Calculated properties

LAK gives K₂PbBr₆ (I4/m, No. 87) an electron band mass of 0.41 m0.
TASK predicts that ScO₂ (C2/m, No. 12) (under biaxial strain of -2.4% in the (001) plane) has an electron band mass of 1.42 m0.
rVV10 predicts that C₁₆H₁₂N₈S₂ (P1̄, No. 2) (remark: doubtful) has an electron band mass of 5.38 m0.
r2SCAN meta-GGA predicts that ZnCoC₄N₄Se₄ (I4̄, No. 82) has an electron band mass of 2.41 m0.